First-principles data

## RhSi in #198, Si-rich by 0.2 at.%
PBEsol + dilute-defect thermodynamics results
remark: the same calculation in r2SCAN missed its lab check on diffusion in compounds
effective activation energy for Rh vacancy-mediated diffusion at 300 °C (formation + migration): 2.87 eV
effective activation energy for Si vacancy-mediated diffusion at 300 °C (formation + migration): 3.44 eV
effective activation energy for diffusion via the Rh antisite-vacancy pair at 300 °C (formation + migration): 8.05 eV
apparent activation energy for interstitial-mediated diffusion at 300 °C, Rh interstitial, formation plus migration: 6.69 eV
apparent activation energy for interstitial-mediated diffusion at 300 °C, Si interstitial, formation plus migration: 4.48 eV

## Rh$_{2}$Si in #62, Rh-rich by 0.2 at.%
PBEsol + dilute-defect thermodynamics results
remark: the same calculation in r2SCAN missed its lab check on diffusion in compounds
effective activation energy of Rh vacancy diffusion along the c axis at 300 °C (formation + migration): 3.74 eV
effective activation energy for diffusion along c via the Si antisite-vacancy pair at 300 °C (formation + migration): 7.25 eV
c-axis effective activation energy for diffusion mediated by Rh interstitials at 300 °C, E$_{f}$ + E$_{m}$: 4.39 eV
c-axis effective activation energy for diffusion mediated by Si interstitials at 300 °C, E$_{f}$ + E$_{m}$: 6.05 eV